First-principles data

At the r²SCAN level, interstitial O near the interface of HfSiO4 on Si(001) (0.5 Å into the Si from interface 2, the lower (001) face of Si against HfSiO4, bonded to 3 Si at charge +2, bonded to 2 Si at charge -2, Fermi level at the VBM of Si, against O2 molecules) (remark: one site in one model; not converged with the cell's size; its depth differs with its charge; not checked against measurements) shows a defect formation energy in charge state +2 of -1.40 eV and a defect formation energy in charge state +1 of -1.43 eV.